Simulation summary

When tricarbonyl(trimethylenemethane)ruthenium adsorbed on a full inhibitor layer of ethanol (bound by EtOH + OH* → C2H5O* + H2O; 4.7 per nm²) on amorphous Ta2O5 surface with an OH density of 4.7 nm⁻² (1.27 nm² surface unit cell) is calculated with optB88-vdW//r2SCAN+rVV10 (remark: not checked against measurements; one patch of a glass that a learned potential made; the slab has a lower form), the molecular adsorption energy (negative if bound) is -0.67 eV. When (tert-butyl)(dimethylamino)dimethylsilane adsorbed on amorphous Al2O3 with 7.2 OH per nm² (1.11 nm² cell) is calculated with HSE06-D3(BJ)//r2SCAN+rVV10 (remark: not checked against measurements; one patch of a glass that a learned potential made; the slab has a lower form), the molecular adsorption energy (negative if bound) is -1.16 eV.